Calculated properties

We ran HSE on one incorporated water molecule, molecular or as an OH pair, in amorphous In-Ga-O with atomic ratio In:Ga = 3:1 (at a site beside a void where it rests at charge 0 as two hydroxyls, with O bonded to In at 2.06 Å, In at 2.16 Å, and O bonded to In at 2.17 Å, In at 2.21 Å) (remark: a learned potential made the glass; not checked against measurements, and a related check on crystals missed; one site in one model; includes a lasting rearrangement of the glass) and found that its energy as two hydroxyls less that as the whole molecule is -0.58 eV.
We ran HSE06 (relaxed in HSE06) on one added water molecule (whole or as two hydroxyls) in amorphous Ga-Zn oxide (Ga:Zn = 1:2) (at a site beside a void where it rests at charge 0 as two hydroxyls, with O bonded to Ga at 1.86 Å, Ga at 1.88 Å, and O bonded to Zn at 2.01 Å, Zn at 2.06 Å, Zn at 2.07 Å) (remark: a learned potential made the glass; not checked against measurements, and a related check on crystals missed; one site in one model; includes a lasting rearrangement of the glass) and found that its energy as two hydroxyls less that as the whole molecule is -0.22 eV.
We ran HISS on one added water molecule (whole or as two hydroxyls) in amorphous In-Ga oxide (In:Ga = 2:1) (mean over sites beside voids) (remark: a learned potential made the glass; not checked against measurements, and a related check on crystals missed) and found that its energy as two hydroxyls less that as the whole molecule is -0.68 eV.